Computed values

* ScAgCuIn (F-43m), (110) surface, 11.5 Å film: GGA-PBEsol work function 4.2 eV
* CaRhSb₂ (100) surface (No. 129), 8.6 Å film: r²SCAN work function 3.9 eV
* Sc₂HfCu (110) surface (No. 123), 6.7 Å film: GGA-PBEsol work function 3.4 eV
* La2Ir (P-3m1), (10-10) surface, 7.3 Å film: r²SCAN work function 2.5 eV
* Ta3V (Fm-3m), (110) surface, 9.1 Å film: r²SCAN work function 4.9 eV
* Sc₂Pt₂Ga (100) surface (No. 71), 8.5 Å film: r2SCAN+SOC work function 4.2 eV
* NbNi₃, (0001)-oriented slab, about 13 Å thick, with Ti for the outermost Nb: HISS work function 4.7 eV
* BaSrCu₂Si₂, (112̄0)-oriented slab, about 8 Å thick, with Ca for the outermost Ba: GGA-PBEsol work function 3.6 eV
* YPd₂Sn₂ (100) surface (No. 129), 4.4 Å film: HSE06 work function 4.1 eV
* Si₂Se, atomically thin sheet: GGA-PBEsol work function 4.7 eV
* TiHfNbC₃ (110) surface (No. 107), 6.7 Å film: GGA-PBEsol work function 3.8 eV
* TiSnSSe3, sheet: r2SCAN+rVV10 (remark: doubtful) work function 6.0 eV
* Hf₄CN (110) surface (No. 109), 5.3 Å film: optB88-vdW work function 3.5 eV
* YPt₂Al (112̄0) surface (No. 166), 4.3 Å film: HSEsol work function 4.3 eV
* ZrMoO₄ (100) surface (No. 65), 13.4 Å film: LDA (remark: doubtful: a missing or small moment may come from starting with too little spin, or none) work function 5.2 eV
* W₄Mo₅ (110) surface (No. 139), 20.0 Å film: vdW-DF-C09 work function 4.4 eV
* YNiSiN, (100)-oriented slab, about 7 Å thick (on the ordered crystal's own axes), with Co for the outermost Ni: SG4 work function 3.6 eV
* Pt₂Cu (0001) surface (No. 194), 13.2 Å film: HSE06 work function 5.8 eV
* Pt2PdIn4 (R-3m), (10-11) surface, 10.8 Å film: r2SCAN+rVV10 work function 4.1 eV
* NbNiSn (F-43m), (110) surface, 10.5 Å film: HSE06 work function 4.6 eV
* ordered CoIn₀.₂Al₀.₈ (101) surface (No. 123), 11.1 Å film: HISS (remark: doubtful) work function 4.1 eV
* ordered ZrSb₀.₅P₀.₅ (112̄0) surface (No. 194), 9.5 Å film: HSE06 work function 4.1 eV
* ordered W₀.₇₅Mo₀.₂₅C (100) surface (No. 44), 5.8 Å film: WC work function 4.3 eV
* PdNi₅ (101̄0) surface (No. 164), 8.8 Å film: r2SCAN+rVV10 work function 4.7 eV